Calculated properties

Compound; Symmetry; System; Functional; Remark; Result
monoclinic hafnium dioxide; P21/c; La substituting for Hf neighboring Sc substituting for Hf (LaHf–ScHf), charge -1, spin 1/2, about C1 symmetry, nucleus: Sc with 7 O at 2.03 to 2.63 Å, part of the defect, 2.04 Å from the atom with the most spin; PBEsol on HSE06 geometries; "not checked against measurements; this charge is never the stable one"; scandium-45 quadrupole coupling constant (QCC) 13.2 MHz
θ-TaN(0001), with a full layer of NH in the places of the next N; -; reaction N-H* + InMe3 → N-InMe2* + CH4 (first ligand exchange), 0.89 nm² cell; r²SCAN+rVV10; "a structure isn't fully relaxed; its electronic state is in doubt"; "transition-state interatomic distance of the H–C bond made in the reaction 1.50 Å; transition-state interatomic distance of the In–N bond made in the reaction 2.37 Å; d(N–H) at the TS (bond cleaved) 1.26 Å; d(In–C) at the TS (bond cleaved) 2.49 Å; lower bound on the magnitude of the imaginary frequency at the transition state 1310 1/cm"
zinc-blende boron nitride; -; Ti interstitial (Ti_i), uncharged defects, concentration 1×10^20 cm^-3; r²SCAN + T-matrix and Boltzmann transport; this method missed its lab check; "average phonon-defect scattering rate at 3 THz due to force-constant changes only 0.42 ns⁻¹; average phonon-defect scattering rate at 4 THz due to force-constant changes only 1.4 ns⁻¹; average phonon-defect scattering rate at 6 THz due to force-constant changes only 8.4 ns⁻¹; average phonon-defect scattering rate at 8 THz due to force-constant changes only 33 ns⁻¹; average phonon-defect scattering rate at 12 THz due to force-constant changes only 210 ns⁻¹; average phonon-defect scattering rate at 16 THz due to force-constant changes only 240 ns⁻¹"
ZrSi2; Cmcm; free-standing 1.32 nm diameter [100] nanowire, 30 atoms per repeat, as Zr10Si20, 300 K, current along the wire; PBEsol on rescaled r²SCAN geometries; "not checked against measurements; partly reconstructed from the ideal cut"; "ballistic conductance at -0.2 eV relative to the Fermi level 4.82 G₀; ballistic conductance at -0.1 eV relative to the Fermi level 3.29 G₀; ballistic conductance at +0.1 eV relative to the Fermi level 4.92 G₀; ballistic conductance at +0.2 eV relative to the Fermi level 5.76 G₀"
gas-phase abstraction Sc(acac)3 + H → Sc(CH3C(O)CHC(CH2)O)(acac)2 + H2; -; acac: acetylacetonate; PBE0-D3(BJ)//ωB97X-D3(BJ); the same calculation in ωB97M-V missed its lab check on transition metals' reaction enthalpies; heat of reaction ΔH at 298 K -36.3 kJ mol⁻¹
gas-phase dissociation GaH2(hmds)⁺ → GaH(hmds)⁺ + H; -; hmds: bis(trimethylsilyl)amido; ωB97M-V//ωB97X-D3(BJ); not checked against measurements; E_diss at 0 K 1.23 eV
Si vacancy near the interface of SiO2 on the (1-100) face of 4H-SiC; -; site bonded to 3 C + 1 O, 4H-SiC region, 0.2 Å from interface 2; HSE; "one site in one model; a metastable level; the defect moves or rebonds away from this site; a broken-symmetry spin state; this method missed its lab check; includes rebonding"; "vertical (0 → -1) level relative to the valence band maximum of 4H-SiC 2.85 eV; structural relaxation energy after vertical charging, q = 0 to q = -1 0.45 eV; vertical (-1 → 0) level relative to the valence band maximum of 4H-SiC 0.34 eV; structural relaxation energy after vertical charging, q = -1 to q = 0 2.06 eV; offset ΔQ of the potential energy minima in the configuration coordinate diagram, 0/-1 12.6 amu^½ Å"
amorphous Ga-Zn oxide (Ga:Zn = 2:1); -; "Ga atom (bonded to 4 O; to 5 O without the defect; 2.42 Å from the defect) at an O vacancy (charge 0; the missing O was bonded to 2 Ga and 1 Zn; nearest metals Zn at 1.6 Å, Ga at 1.7 Å, Ga at 2.4 Å, Ga at 3.1 Å and Ga at 3.2 Å)"; HSE06 on r²SCAN geometries; "such values missed their lab check; a learned potential made the glass"; ⁷¹Ga quadrupole coupling constant (C_Q) 6.9 MHz
alpha-aluminium oxide; -; C substituting for O neighboring N substituting for O (CO–NO), global-minimum configuration found for each charge state; HSE; "the spin is unsure; not checked against measurements"; "(0/+1) CTL above the VBM 3.51 eV; pressure derivative of the (+1/0) level position above the valence-band maximum -3 meV/GPa; ∂(E_CBM − ε(+1/0))/∂P 54 meV/GPa"
Si at the Σ5 (210)[001] symmetric tilt grain boundary in fcc Al; -; substitutional solute on the Al site, 1.12 atoms nm⁻²; LAK + Landauer transport; "the same calculation in r2SCAN missed its lab check on pure metals' clean boundaries; may not be converged"; "increase in resistance-area product over the clean boundary 0.001 fΩ m²; specific resistance (resistance × area) 0.450 fΩ m²; average electron reflection coefficient 38.4 %; area-normalized Landauer conductance 0.8526 ×10¹⁵ S/m²"
β-Si3N4(0001) surface with 6.0 NH2/nm² and 6.0 NH/nm²; -; "reaction N-WF3(NH2)2* + NH3 → N-WF2(NH2)3* + HF (co-reactant's ligand exchange; following N-H* + WF6 → N-WF5* + HF and then N-WF5* + NH3 → N-WF4(NH2)* + HF and then N-WF4(NH2)* + NH3 → N-WF3(NH2)2* + HF; the grafted W is bonded to one N of the surface; one surface proton has also moved), in-plane supercell area of 1.50 nm²"; transition-state theory on HSE06-D3(BJ)//r²SCAN+rVV10 with a ωB97M-V cluster correction; "r2SCAN+rVV10 missed its lab check on barriers; a higher saddle may lie on the way; other bonds change too; the products lie above the transition state"; "log10 of the first-order rate constant in s⁻¹ for barrier crossing from the adsorbed state at 100 °C 3.6; log10 of the first-order rate constant in s⁻¹ for barrier crossing from the adsorbed state at 200 °C 6.0; log10 of the first-order rate constant in s⁻¹ for barrier crossing from the adsorbed state at 300 °C 7.6; log10 of the first-order rate constant in s⁻¹ for barrier crossing from the adsorbed state at 400 °C 8.7"
amorphous In-Zn-O with In:Zn = 2:1; -; O atom (bonded to 2 In and 2 Zn at 2.00 to 2.13 Å), pristine, quenched model 8; HSE06 on r²SCAN geometries; "such values missed their lab check; a learned potential made the glass"; C_Q(¹⁷O) -2.87 MHz
third transition state in the aqueous oxidation of the Si-Si bond of Si(OH)3-SiH2PH2 (a cluster model of phosphorus-doped silicon) by H2O2; -; "3 further explicit waters, etchant at 1 mol/L, multistep oxidation; at this point: Si-O forms, Si-Si breaks, O-O breaks and 2 H transfers"; B3LYP-D4/C-PCM; -; "Si-Si bond distance (bond to the leaving group) 2.454 Å; imaginary frequency magnitude 448 1/cm"
Si–O bond cleavage in Si(OH)2F-OSiH3 (a cluster model of SiO2) by HF in aqueous solution; -; etchant 1 mol dm⁻³, 1 additional explicit solvent water, associative mechanism; ωB97M-V/SMD//B3LYP-D4; this method missed its lab check; "relative Gibbs energy of the pre-reactive complex (25 °C, separated reactants as zero) 20.8 kJ mol⁻¹; relative Gibbs free energy of TS1 (Si-F bond forming and 2 H transfers, 25 °C, separated reactants set to zero) 54.6 kJ mol⁻¹; free energy of intermediate 1 (adduct) at 25 °C with respect to the separated reactants 16.2 kJ mol⁻¹; free energy at 25 °C of the second activated complex (2 hydrogen transfers) relative to the sum of the individual reactant free energies 57.4 kJ mol⁻¹; Gibbs free energy of the second intermediate (adduct) relative to the separated reactants at 25 °C 33.0 kJ mol⁻¹; free energy of the product complex with respect to the isolated reactants at 25 °C 10.8 kJ mol⁻¹"
amorphous In-Ga-O with In:Ga = 1:5; -; O atom (bonded to 3 Ga at 1.87 to 1.94 Å), pristine, quenched model 5; r²SCAN; "such values missed their lab check; a learned potential made the glass"; "C_Q(¹⁷O) 6.69 MHz; asymmetry ηQ of the quadrupole coupling tensor 0.25"
amorphous multicomponent oxide with In, Ga and Zn cations in a mole ratio of 3:2:1; -; O atom (bonded to 2 In and 1 Ga at 1.82 to 2.19 Å), pristine, quenched model 8; r²SCAN; "such values missed their lab check; a learned potential made the glass"; "C_Q(¹⁷O) 5.75 MHz; asymmetry ηQ of the quadrupole coupling tensor 0.23"
reaction RuCl2(CO)3* + H* → RuCl(CO)3* + HCl* on Ru/Si-terminated CsCl-type RuSi(110) precovered with 10.3 H per nm²; -; in-plane cell area 0.97 nm²; rev-vdW-DF2; "this method missed its lab check on clean surfaces' barriers; the clean surface was searched harder than the layer"; ΔEa,app (covered − clean), with gas-phase reference states 1.44 eV
clean Rh(111) surface; -; "O atom (in C3NiO3; bonded to C; O-C 1.14 Å) of the adsorbed product of the step Ni(CO)4 → Ni(CO)3* + CO*, θ = 1.01 nm⁻²"; PBEsol ΔSCF on r²SCAN+rVV10 geometries; "its lab check passed, but had no case like this; the product may have lower forms; a charge-transfer final state, so the main line may lie higher"; O 1s core-level binding energy relative to EF (calibrated against one experimental peak) 532.58 eV
interstitial hydrogen in amorphous indium magnesium oxide (In:Mg = 5:1); -; mean over O sites coordinated by 3 In and 1 Mg; r²SCAN; "a learned potential made the glass; not checked against measurements"; ΔE vs the average O site for the +1 charge state 0.05 eV
bare (110)-oriented InAs substrate; -; etch step Cl2(g) → Cl (on 1 As) + Cl (on 1 In) (Cl2 breaking its Cl-Cl bond), simulation cell of 1.57 nm²; rev-vdW-DF2//r²SCAN+rVV10; not checked against measurements; energy change on forming the product from the separated reactants -2.69 eV
Nb4N3; I4/mmm; Fe diffusion by exchange with a vacancy, Nb-site substitutional–vacancy pair, vacancy also on the Nb site; optB86b-vdW on r²SCAN geometries; not checked against measurements; binding energy of the solute–vacancy pair (positive values mean binding) 0.03 eV
single W adatom at an A step (with a square microfacet) of Re(0001); -; -; transition-state theory on PBEsol with r²SCAN+rVV10's prefactor; the same calculation in r2SCAN+rVV10 missed its lab check on barriers; "rate constant k(25 °C) per path for descent of the step by hopping 5.6e-13 s⁻¹; rate constant k(100 °C) per path for descent of the step by hopping 5.3e-08 s⁻¹; rate constant k(250 °C) per path for descent of the step by hopping 0.024 s⁻¹; rate constant k(400 °C) per path for descent of the step by hopping 34 s⁻¹"
(2×1) Si(100) with one hydrogen atom chemisorbed on each atom of the surface dimers; -; etch step (*Si)2(*SiH)SiH + CF3(g) → (*Si)2(*SiH)Si• + CHF3(g) (CF3• taking H), simulation cell of 1.18 nm²; transition-state theory on RPBE//r²SCAN+rVV10; "r2SCAN+rVV10 missed its lab check on barriers; semilocal DFT tends to lower or remove radicals' barriers"; "log base 10 of the number of barrier crossings per second per open site from the gas at 25 °C and 1 Torr -0.6; log base 10 of the number of barrier crossings per second per open site from the gas at 250 °C and 1 Torr 0.8; log base 10 of the number of barrier crossings per second per open site from the gas at 600 °C and 1 Torr 1.8"
amorphous In-Ga-Zn oxide (In:Ga:Zn = 1:4:1); -; "O atom (bonded to 1 In and 2 Ga; 3.11 Å from the defect) at interstitial H (charge -1; as a hydroxyl; nearest metals Ga at 2.2 Å, Ga at 2.7 Å, Ga at 2.7 Å, Ga at 2.8 Å and In at 3.0 Å)"; LAK on r²SCAN geometries; "such values missed their lab check; a learned potential made the glass; metals trap two of the electrons, and in HSE06 such forms are almost never as stable as charge +1; includes a lasting rearrangement of the glass"; C_Q(¹⁷O) 4.32 MHz